DFT results

Ti2Ni3Cu in P-3m1 / HSE06 / DOS within ~0.4 eV of E$_F$: 0.621 states/eV per atom
UB$_2$C in No. 166, $\mathrm{N_{C}}$ defect, on 1 of 6 sublattice sites / r2SCAN / DOS within ~0.4 eV of E$_F$: 0.556 states/eV per atom / spin polarization around the Fermi energy: 36.93 % / net μ$_{spin}$ per cell: 11.64 μB / largest on-site spin moment: 2.063 μB
barium palladium antimonide BaPd$_6$Sb$_4$ in No. 187 / r²SCAN-L / DOS within ~0.4 eV of E$_F$: 0.497 states/eV per atom
LiNi2IO6 in R3 / PBEsol+SOC / largest on-site spin moment: 1.414 μB / maximum absolute m$_{orb}$ over all atomic sites: 0.134 μB
rhombohedral perovskite LaCuO$_3$, $\mathrm{Te_{Cu}}$ defect, on 1 of 8 sublattice sites / PET-MAD-S 1.6 (machine-learned potential) / substitutional energy: -1.8 eV
zinc cadmium oxide Zn$_3$CdO$_8$ in No. 148 / PBEsol / bulk modulus: 148 GPa
potassium lithium sulfide KLiS in No. 129, (100) surface, 4.3 Å thin film / LDA / E$_{vac}$ − E$_{VBM}$: 3.1 eV
Hf-Zr-Ag compound HfZrAg$_2$, (110) surface slab, thickness ≈ 7 Å, Nb substituted for the outermost Zr / r2SCAN / DOS within ~0.2 eV of E$_F$: 0.666 states/eV per atom
Mg-Y-Pt-Pd compound Mg$_3$Y$_3$PtPd$_2$ in No. 189, (10$\bar{1}$0) surface, 12.6 Å thin film / WC (remark: doubtful: it includes the strain energy of another functional's geometry) / surface energy per unit area: 1.4 J/m²
CsH$_2$N, (110) surface slab, thickness ≈ 10 Å, indices referred to the ordered cell / r2SCAN / E$_{vac}$ − E$_{VBM}$: 2.9 eV
yttrium aluminum oxide Y$_3$AlO in No. 221, $\mathrm{Lu_{Y}}$ defect, on 1 of 24 sublattice sites / r2SCAN / DOS within ~0.4 eV of E$_F$: 0.563 states/eV per atom
Mg2YAg, (110) film, about 7 Å thick, with In for the outermost Mg / r2SCAN / DOS within ~0.2 eV of E$_F$: 0.551 states/eV per atom